Computed values

Ca2Cl3Br (P-6m2), (11-20) slab, slab thickness = 9.4 Å
functional: PBE0@PBE
ionization energy: 7.43 eV

tetragonal NaBH4 (P42/nmc), (0 0 1) slab, slab thickness = 5.8 Å
functional: HSE06
electron affinity: 0.82 eV

CsCl-type RuSi (Pm-3m)
functional: PBEsol
remark: doubtful
density of states within about 0.4 eV of the Fermi level: 0.149 states/eV per atom

rhombohedral NbNaO3 (R3c)
functional: r²SCAN
static dielectric constant: 39.3
measured: NbNaO3 (perovskite, Pbcm): static permittivity 350